DFT results

1. CdHgSSe in P3m1: PET-OMAD-S (machine-learned potential) E_f -0.38 eV/atom
2. Y2Sc2AlInN6 in Cm: DFT-r2SCAN E_f -1.51 eV/atom
3. In2Ga2AlAs5 in R3m: PET-OMAD-S (machine-learned potential) E_f -0.26 eV/atom
4. Ni8SnGeSi6 in Amm2: DFT-r2SCAN E_f -0.29 eV/atom
5. Hf5Co4Ni in P4/mmm: PET-OMat-S (machine-learned potential) E_f -0.40 eV/atom
6. FeTeS in Pmn21: DFT-PBE (remark: doubtful: it includes the strain energy of another functional's geometry) E_f -0.27 eV/atom
7. Ga3AlN4 in Pm: DFT-PBEsol E_f -0.85 eV/atom
8. Au4Zn3Cd in R-3m: DFT-PBEsol E_f -0.11 eV/atom
9. Y4Hf2TiSnO14 in C2/m: DFT-PBEsol E_f -3.32 eV/atom
10. In4Ga2AsP5 in Cm: MACE-MPA-0 (machine-learned potential) E_f -0.29 eV/atom
11. CuGa2SiN4 in P-6m2: DFT-PBE (remark: doubtful: it includes the strain energy of another functional's geometry) E_f -0.13 eV/atom
12. LuSbO3 in R-3: DFT-PBE E_f -2.21 eV/atom